Simulation summary

Cl on O's site next to a vacancy of O in monoclinic ZrO2 (P21/c) (charge 0, spin 1/2, on the O site with 3 Zr at a mean 2.09 Å and the O site with 3 Zr at a mean 2.09 Å, about C1 symmetry, nucleus: Zr with 5 O at 2.11 to 2.34 Å and 1 Cl at 2.42 Å, with the most spin) was studied in DD-PBE0 on HSE06 geometries (remark: hardly checked against measurements for such a metal; the orbital term is left out, and may be large; the isotropic part lacks core polarization), where its axial hyperfine parameter b of ⁹¹Zr (defined by A∥ = a + 2b) equals 12.1 MHz.